## Nb3MoRu2 in P4/mmm, +0.75% axial strain in the [001] direction
DFT (r2SCAN) results
a-axis lattice constant: 3.181 angstrom
lattice parameter c: 9.577 angstrom
calculated density: 9.884 g cm⁻³
mean distance to the closest neighbouring atom: 2.734 angstrom
minimum distance from Mo to its nearest neighbors: 2.738 angstrom
distance from Mo to its farthest first-shell neighbor: 2.738 angstrom